crystal & symmetry & method & result \\
\hline
BiPbTe$_{2}$ & #166 & r²SCAN+rVV10 & spin polarization of the current (negative for minority spin) 0.00 %; root-mean-square band velocity at E$_{F}$ 9.72 10⁵ m/s; minimum plasma frequency over all directions 4.71 eV; resistivity × mean free path (ρλ) 12.1 10⁻¹⁶ Ω m²; product of bulk resistivity and mean free path along the most favourable axis 10.1 10⁻¹⁶ Ω m²; product of bulk resistivity and mean free path along the least favourable axis 20.2 10⁻¹⁶ Ω m² \\
Nb$_{7}$O$_{12}$F$_{9}$ & #146 & r²SCAN+rVV10 & spin polarization of the current (negative for minority spin) 0.00 %; root-mean-square band velocity at E$_{F}$ 1.82 10⁵ m/s; minimum plasma frequency over all directions 1.17 eV; resistivity × mean free path (ρλ) 65.7 10⁻¹⁶ Ω m²; product of bulk resistivity and mean free path along the most favourable axis 57.2 10⁻¹⁶ Ω m²; product of bulk resistivity and mean free path along the least favourable axis 71.0 10⁻¹⁶ Ω m² \\
Ti$_{6}$Sb$_{2}$O & #164 & r2SCAN meta-GGA & spin polarization of the current (negative for minority spin) 0.00 %; minimum plasma frequency over all directions 2.70 eV; intraband plasma frequency maximised over crystal directions 2.82 eV; resistivity × mean free path (ρλ) 16.4 10⁻¹⁶ Ω m²; product of bulk resistivity and mean free path along the most favourable axis 16.0 10⁻¹⁶ Ω m²; product of bulk resistivity and mean free path along the least favourable axis 16.6 10⁻¹⁶ Ω m² \\
MnW$_{2}$B$_{2}$ & #127 & r2SCAN meta-GGA & spin polarization of the current (negative for minority spin) 0.00 %; minimum plasma frequency over all directions 3.66 eV; intraband plasma frequency maximised over crystal directions 4.28 eV; resistivity × mean free path (ρλ) 15.3 10⁻¹⁶ Ω m²; product of bulk resistivity and mean free path along the most favourable axis 14.3 10⁻¹⁶ Ω m²; product of bulk resistivity and mean free path along the least favourable axis 17.6 10⁻¹⁶ Ω m² \\
TiZr$_{5}$Sc$_{3}$ & #189 & r2SCAN meta-GGA & spin polarization of the current (negative for minority spin) 0.00 %; minimum plasma frequency over all directions 2.38 eV; intraband plasma frequency maximised over crystal directions 3.85 eV; resistivity × mean free path (ρλ) 17.7 10⁻¹⁶ Ω m²; product of bulk resistivity and mean free path along the most favourable axis 12.4 10⁻¹⁶ Ω m²; product of bulk resistivity and mean free path along the least favourable axis 22.5 10⁻¹⁶ Ω m² \\
TaHfB$_{4}$ & #191 & r2SCAN meta-GGA & spin polarization of the current (negative for minority spin) 0.00 %; minimum plasma frequency over all directions 7.10 eV; intraband plasma frequency maximised over crystal directions 7.51 eV; resistivity × mean free path (ρλ) 9.0 10⁻¹⁶ Ω m²; product of bulk resistivity and mean free path along the most favourable axis 8.6 10⁻¹⁶ Ω m²; product of bulk resistivity and mean free path along the least favourable axis 9.9 10⁻¹⁶ Ω m² \\
Zn$_{2}$AuAg & #4 & r2SCAN meta-GGA & spin polarization of the current (negative for minority spin) 0.00 %; minimum plasma frequency over all directions 6.72 eV; intraband plasma frequency maximised over crystal directions 7.41 eV; resistivity × mean free path (ρλ) 11.4 10⁻¹⁶ Ω m²; product of bulk resistivity and mean free path along the most favourable axis 10.4 10⁻¹⁶ Ω m²; product of bulk resistivity and mean free path along the least favourable axis 12.3 10⁻¹⁶ Ω m² \\
Mo$_{3}$W & #225 & r2SCAN meta-GGA & spin polarization of the current (negative for minority spin) 0.00 %; minimum plasma frequency over all directions 7.37 eV; intraband plasma frequency maximised over crystal directions 7.37 eV; resistivity × mean free path (ρλ) 7.8 10⁻¹⁶ Ω m²; product of bulk resistivity and mean free path along the most favourable axis 7.8 10⁻¹⁶ Ω m²; product of bulk resistivity and mean free path along the least favourable axis 7.8 10⁻¹⁶ Ω m² \\